DFT results

r²SCAN ΔSCF predicts that the boron-phosphorus pair (B_C–P_C) in 4H-SiC (4H polytype, charge 0, on the C site with 4 Si at 1.89 Å and the C site with 4 Si at 1.88 to 1.90 Å, atom: B with 4 Si at 1.89 to 1.91 Å, part of the defect) (remark: such values missed their lab check, which had only other elements) has a B 1s core-level shift with respect to B_Si in the -1 charge state of -3.47 eV, an initial-state component of the B 1s XPS chemical shift, referenced to boron substituting for silicon in the -1 charge state of -3.22 eV and a final-state screening term in ΔE_B(B 1s) relative to B_Si(q = -1) of -0.25 eV.